[PET-OMat-S (machine-learned potential)] zinc-blende ZnO, +1.5% uniaxial strain along [001]: energy difference ΔE with respect to the unstrained lattice = 0.610 meV per atom, applied uniaxial stress (σ > 0 for tension) = 1.024 GPa
[WC] silver gallium tin selenide (AgGaSnSe4) [I-4, no. 82]: computed smallest valence-to-conduction band gap at the same k-point = 0.648 eV
[MACE-MPA-0+D3(BJ) (machine-learned potential)] AlPTeSe3 [P1, no. 1]: compression modulus = 27 GPa
[PET-OMat-S (machine-learned potential)] La4Pt [P2/m]: frequency of the lowest Γ-point optical mode (negative values denote imaginary frequencies) = 44.08 1/cm
[DFT (r2SCAN)] strontium molybdenum fluoride (SrMoF6) [P312, no. 149]: mean atomic volume = 16.8 A^3/atom
[DFT-LDA] InSbO2 [R-3m, no. 166]: frequency of the lowest Γ-point optical mode (negative values denote imaginary frequencies) = 75.15 1/cm
[hybrid DFT (HSE06)] Tl-Cu-Bi compound TlCu2Bi [Pmmn, no. 59] (remark: without LO-TO splitting): highest-frequency Γ mode without LO–TO splitting = 192 1/cm
[PET-MAD-S 1.6 (machine-learned potential)] CsNbS2 [P-6m2]: C44 = 34.27 GPa, VRH Poisson's ratio = 0.253, aggregate compressional wave velocity V_P = 5.045 km/s, polycrystalline shear wave velocity = 2.900 km/s, Θ_D (elastic) = 339.1 K
[HSEsol] BeHgGe2As4 [I-42m, no. 121] (remark: doubtful): computed smallest valence-to-conduction band gap at the same k-point = 0.237 eV
[DFT-LDA] Mo-Al-Ni compound Mo2AlNi [Cmmm, no. 65] (remark: doubtful): density of states within about 0.2 eV of the Fermi energy = 0.800 states/eV per atom
[DFT (r2SCAN)] HgZnSTe [I212121, no. 24], -0.75% uniaxial strain along [001]: mean atomic volume = 26.9 A^3/atom
[HISS+SOC] SrBeSbH [P3m1]: computed E_gap = 1.95 eV